Calculated properties

At the r²SCAN ΔSCF level, the Lu-Cu pair (Lu_Hf–Cu_i) in monoclinic hafnium dioxide (space group P2_1/c, No. 14) (charge +2, atom: O with 1 Cu at 1.82 Å, 2 Hf at 2.18 Å and 1 Lu at 2.30 Å, 1.8 Å from the defect) (remark: such values missed their lab check) shows an initial-state term of ΔEB(O 1s) (defective minus perfect crystal, same site) of 1.65 eV.